Computed values

[ωB97M-V/SMD//B3LYP-D4 with no outer waters] aqueous [Pt(SO4)(OH)2(H2O)3], octahedral, singlet, ligand bound by 1 sulfuryl O; ligand, in any protonation state: sulfate: net atomic charge of platinum from intrinsic atomic orbitals = 1.73 e, IAO charge on the SO4 ligand = -1.38 e, mean IAO partial charge on the OH ligands = -0.45 e, IAO charge per coordinated H2O (avg.) = 0.18 e, most positive IAO partial charge among the hydrogen atoms = 0.463 e